DFT results

With r2SCAN+SOC, we obtain for HfTi₄W in Cmmm an E_f of 0.06 eV atom⁻¹.
With hybrid DFT (HSE06), we obtain for Al2Ga2NPAs2 in C2 an energy relative to the composition-weighted average of Ga₄NPAs₂ and Al₄NPAs₂ in their I4̄2m forms of -1.699 meV/atom.
Calculations on ZrAl8B18 in C2/m (close pair) with hybrid DFT (HSE06) yield an electronic density of states near the Fermi level (within about 0.4 eV) of 0.116 states/eV per atom.
With HSE06+D3(BJ), we obtain for PtTa₂S₆ in C2/m (remark: doubtful: it includes the strain energy of another functional's geometry) an E_f of -1.08 eV atom⁻¹.
With DFT (LDA), we obtain for V_Ag× (next to 2 S) in ordered AgTe₀.₅S₀.₅ in Cmc2₁ (32-atom cell) an electronic density of states near the Fermi level (within about 0.4 eV) of 0.175 states/eV per atom.
Calculations on TaVSi2As2 in P4mm with AM05 yield an electronic density of states near the Fermi level (within about 0.4 eV) of 0.294 states/eV per atom.
With DFT (r2SCAN), we obtain for La substituting for Y in YAu8Al2 in C2/m (1 in 4) a lattice parameter along the a axis of 14.02 Å, a unit cell dimension b of 4.236 Å, a unit cell dimension c of 7.672 Å, an average nearest-neighbor distance at the 14-coordinate dopant site of 3.269 Å and a relative variation of the volume per atom of 1.188 %.
With HSE06+D3(BJ), we obtain for In_Sn in Sr₂SnI₆ in R3̄m (1 in 4) a calculated largest gap near EF of 0.803 eV, a calculated HOMO-LUMO energy gap ΔEHL of 0.377 eV and a largest single-site spin moment (m_max) of 0.372 μ_B.
With DFT (r2SCAN), we obtain for a (100) slab of LaNiGe in P4/nmm (8.4 Å film) a mean nearest-neighbor separation of 2.510 Å, a vertical distance between the film's topmost and bottommost nuclei of 6.606 Å and a minimum interatomic distance of 2.370 Å.
With DFT (PBEsol), we obtain for TaVMoC₂ in R3m a calculated bandgap of 0.00 eV.
With BEEF-vdW, we obtain for IrCoNi2Al4 in I4mm an electronic density of states near the Fermi level (within about 0.2 eV) of 0.538 states/eV per atom.
Calculations on a (001) slab of Co₂Cu₂Al in I4/mmm (14.2 Å film) with DFT (LDA) yield a magnetic moment per atom of 0.24 Bohr magnetons per atom.
Calculations on Te_Cl (site 1 of 2) in FrAuCl₃ in I4/mmm (1 in 24) with DFT (PBEsol) yield a total spin magnetic moment of the cell of 1 μ_B and a largest single-site spin moment (m_max) of 0.427 μ_B.
With DFT (PBEsol), we obtain for V_Si× (next to 3 C and 1 Ge) in ordered Ge₂.₅Si₂.₅C in P3m1 (36-atom cell) (remark: doubtful: the moment doesn't fit the electron count, so bands are partly filled on this k-mesh) a total spin magnetic moment of the cell of 0.873 μ_B and a largest single-site spin moment (m_max) of 0.061 μ_B.
Calculations on SnPbHgO₂Cl₂ in Cm with DFT (PBEsol) yield an average volume per atom of 21.2 Å3/atom.
Calculations on Ga substituting for Hg in Cu2HgSiS4 in Pmn21 (1 in 4) with hybrid DFT (HSE06) yield a calculated largest gap near EF of 1.304 eV and a calculated HOMO-LUMO energy gap ΔEHL of 0.000 eV.
With DFT (PBEsol), we obtain for V_Nb× (next to 1 Ge, 4 Nb, 4 Ni and 4 Si) in ordered NbNiGe₀.₅Si₀.₅ in P4mm (24-atom cell, from the pure elements) an E_form of 3.23 eV.
With DFT (r2SCAN), we obtain for Ba₄Mg₄AsP₃O₂ in Amm2 an average volume per atom of 22.7 Å3/atom.
With SevenNet-l3i5 (machine-learned potential), we obtain for the (11-20) surface of InAl4AsSb4 in R3m (8.7 Å film) a γ_surf of 0.41 J m⁻².
With hybrid DFT (HSE06), we obtain for the (11-20) surface of NiAuAgIn2 in P3m1 (4.4 Å film) a work function Φ of 4.33 eV.
With DFT (r2SCAN), we obtain for a (010) slab of AgNi₂GaF₈ in Cmmm (10.1 Å film) a largest single-site spin moment (m_max) of 1.759 μ_B.
With r2SCAN+SOC, we obtain for NbV₂W₉ in Immm an average volume per atom of 15.6 Å3/atom.
Calculations on a neutral Sn-on-Pd antisite in PdSn2 in Fm-3m (24-atom cell) with DFT (r2SCAN) yield an average outward displacement of the defect's nearest neighbors of 0.167 Å and a greatest distance moved by any host atom of 0.167 Å.
With DD-r2SCANH, we obtain for P substituting for Se (next to 2 Mg and 2 Zn) in Mg3Zn3S4Se2 in Cm (1 in 6) a calculated HOMO-LUMO energy gap ΔEHL of 2.201 eV, a total spin magnetic moment of the cell of 1 μ_B and a largest single-site spin moment (m_max) of 0.338 μ_B.